Simulation summary

At the r2SCAN level, Ca3TiO5 in R-3m, rhombohedral shows a D_calc of 3.08 g/cm³, a signed distance to the hull of all other phases (positive above) of 161 meV atom⁻¹ and a cohesive energy (E_coh) of 5.98 eV atom⁻¹. At the r2SCAN level, Ba2NdTi3H3O6 in P63/mmc, hexagonal shows a D_calc of 5.76 g/cm³, a signed distance to the hull of all other phases (positive above) of 61 meV atom⁻¹ and a density of states at the Fermi energy of 0.18 per eV per atom. At the r2SCAN+U level, CrTiF8 in P-1, triclinic shows a D_calc of 2.95 g/cm³ and a signed distance to the hull of all other phases (positive above) of 2 meV atom⁻¹. At the r2SCAN+rVV10 level, NbAl2C3 in R-3m shows a D_calc of 4.30 g/cm³, a signed distance to the hull of all other phases (positive above) of 245 meV atom⁻¹, a cohesive energy (E_coh) of 6.34 eV atom⁻¹ and a density of states at the Fermi energy of 0.08 per eV per atom. According to r2SCAN+U, CrSiO3 in Fmmm has a D_calc of 3.34 g/cm³ and a signed distance to the hull of all other phases (positive above) of 90 meV atom⁻¹. At the r2SCAN level, GaMo3O6 in P-1, triclinic (no spin) shows a D_calc of 6.37 g/cm³, a cohesive energy (E_coh) of 5.55 eV atom⁻¹ and a density of states at the Fermi energy of 0.205 per eV per atom. At the r2SCAN+U level, SrNiHf2O6 in P21, monoclinic shows a D_calc of 8.32 g/cm³ and a signed distance to the hull of all other phases (positive above) of 145 meV atom⁻¹. According to r2SCAN, CaMgO2 in P2/m, monoclinic has a D_calc of 3.17 g/cm³, a signed distance to the hull of all other phases (positive above) of 92 meV atom⁻¹ and a cohesive energy (E_coh) of 5.37 eV atom⁻¹. According to r2SCAN+rVV10, TcCCl7 in Cc, monoclinic has a D_calc of 2.75 g/cm³, a signed distance to the hull of all other phases (positive above) of 42 meV atom⁻¹ and a cohesive energy (E_coh) of 3.29 eV atom⁻¹. According to r2SCAN, Mn4Ni2Pt2B in P4/mmm has a D_calc of 10.52 g/cm³, a signed distance to the hull of all other phases (positive above) of 207 meV atom⁻¹, a cohesive energy (E_coh) of 4.74 eV atom⁻¹ and a density of states at the Fermi energy of 0.41 per eV per atom. At the r2SCAN level, GaZr2MoN5 in P1, triclinic shows a D_calc of 6.29 g/cm³, a signed distance to the hull of all other phases (positive above) of 31 meV atom⁻¹ and a density of states at the Fermi energy of 0.07 per eV per atom. At the r2SCAN level, Sr3Y2Sb4 in R3 shows a D_calc of 5.13 g/cm³, a signed distance to the hull of all other phases (positive above) of 82 meV atom⁻¹ and a cohesive energy (E_coh) of 3.89 eV atom⁻¹. According to r2SCAN+rVV10, TlTiF5 in Pnma, orthorhombic has a D_calc of 5.24 g/cm³, a signed distance to the hull of all other phases (positive above) of -11 meV atom⁻¹ and a cohesive energy (E_coh) of 4.93 eV atom⁻¹. According to r2SCAN+rVV10, La3NbS5 in Pnma, orthorhombic has a D_calc of 5.61 g/cm³, a cohesive energy (E_coh) of 6.01 eV atom⁻¹ and a density of states at the Fermi energy of 0.463 per eV per atom. According to r2SCAN, Zn3InN3 in I4/mmm has a D_calc of 6.81 g/cm³, a signed distance to the hull of all other phases (positive above) of 236 meV atom⁻¹, a cohesive energy (E_coh) of 2.84 eV atom⁻¹ and a density of states at the Fermi energy of 0.06 per eV per atom. According to r2SCAN, Hg2SeS4 in C2 has a D_calc of 5.48 g/cm³, a signed distance to the hull of all other phases (positive above) of 65 meV atom⁻¹ and a cohesive energy (E_coh) of 2.24 eV atom⁻¹. According to r2SCAN+rVV10, GeWO5 in Pc (no spin) has a D_calc of 6.99 g/cm³ and a cohesive energy (E_coh) of 5.84 eV atom⁻¹. According to r2SCAN, beta-CoSn3 has a D_calc of 8.19 g/cm³, a signed distance to the hull of all other phases (positive above) of 91 meV atom⁻¹, a cohesive energy (E_coh) of 3.54 eV atom⁻¹ and a density of states at the Fermi energy of 0.31 per eV per atom. According to r2SCAN+rVV10, SnS2 in P63/mmc, hexagonal has a D_calc of 4.44 g/cm³, a signed distance to the hull of all other phases (positive above) of 312 meV atom⁻¹ and a cohesive energy (E_coh) of 3.42 eV atom⁻¹. As measured, SnS2 (P-3m1) has a cohesive energy of 3.49 eV per atom (heats of formation). As measured, SnS2 (α) has a density of 4.5 g/cm³. According to r2SCAN, Nb3N2 in P6322, hexagonal has a D_calc of 8.20 g/cm³, a signed distance to the hull of all other phases (positive above) of 57 meV atom⁻¹, a cohesive energy (E_coh) of 6.88 eV atom⁻¹ and a density of states at the Fermi energy of 0.46 per eV per atom. According to r2SCAN+rVV10, TiSe2S in P21/m, monoclinic has a D_calc of 4.79 g/cm³, a signed distance to the hull of all other phases (positive above) of 29 meV atom⁻¹ and a cohesive energy (E_coh) of 4.38 eV atom⁻¹. According to r2SCAN+rVV10, CuCoAuSe3 in P21/c has a D_calc of 8.72 g/cm³, a signed distance to the hull of all other phases (positive above) of 55 meV atom⁻¹, a cohesive energy (E_coh) of 3.72 eV atom⁻¹ and a density of states at the Fermi energy of 0.28 per eV per atom. According to r2SCAN, Pt3O4 in Cmmm has a D_calc of 11.74 g/cm³, a cohesive energy (E_coh) of 4.59 eV atom⁻¹ and a density of states at the Fermi energy of 0.438 per eV per atom. As measured, Pt3O4 (cubic) has a density of 12.3 g/cm³. At the r2SCAN level, Zr2SiN4 in P212121, orthorhombic shows a D_calc of 5.17 g/cm³, a signed distance to the hull of all other phases (positive above) of 35 meV atom⁻¹ and a cohesive energy (E_coh) of 6.63 eV atom⁻¹.